[PBEsol] tetragonal CuZn4Si [P4/mmm]: calculated electronic band gap = 0.00 eV